Simulation summary

crystal & system & theory & remark & increase in infrared intensity per cell (equivalent single line of the same height) [km/mol] \\
\hline
(001) face of silicon (2×1 structure, rest of the surface covered with H) & gain peak (mostly the Ge-H stretch of GeH bonded to three Si) in the infrared difference spectrum (after less before, reacting groups only, field normal to the surface, 20 cm-1 line width) of the step Cl* + H* → HCl(g) (with one atom from each of two neighbouring top atoms that aren't dimerised (SiH-Cl and GeH-H); each site atom also has an outer H), supercell cross-section 2.4 nm² & r2SCAN+rVV10 & not checked against measurements; this method's intensities are noisy on Si and Ge, and weak ones by twofold or more; the product may have lower forms & 25 \\